Computed values

compound & system & method & Hf-N Wiberg bond order (bond to the leaving group) & intrinsic atomic orbital charge on the central Hf [e] & intrinsic atomic orbital charge on the leaving N [e] \\
\hline
the third transition state in the aqueous cleavage of the Hf-N bond of HfF3-NHHf(OH)3 (a cluster model of the oxidised surface of a nitride of Hf) by H2O2 (keeping its O-O bond) & 3 further explicit waters, etchant at 1 mol/L, a path on which the metal first binds the new group; at this point: Hf-N breaks & ωB97M-V/SMD//B3LYP-D4 & 0.07 & 1.89 & -0.97 \\